{"formula": "BiSbTe3", "case": "isolated sheet", "xc": "MACE-MPA-0+D3(BJ) (machine-learned potential)", "mean in-plane Young's modulus of the sheet [N/m]": 45.01}